Simulation summary

When the etch step (*O)SiF3 + ClF3(g) → *OClF2 + SiF4(g) (ClF3 breaking the last Si-O back bond; once the site has reacted with 2 HF) on a-SiO₂ (4.1 F/nm²) (Si site, reactant r(Si-F) = 1.56, 1.57, 1.57 Å and r(Si-O) = 1.60 Å, rupture of the 1.60 Å bond, A_cell = 1.45 nm²) is calculated with r²SCAN+rVV10 (remark: one patch of a glass that a learned potential made; one site of one small amorphous model; the surface is metastable, as it has a lower form), the length of the new O-Cl bond in the product is 1.76 Å.